Simulation summary

## Al2Cl3F3 in #69
PW91 results
remark: doubtful: it includes the strain energy of another functional's geometry
formation energy referenced to the Pm-3m phases of AlF3 and AlCl3: 80.53 meV per atom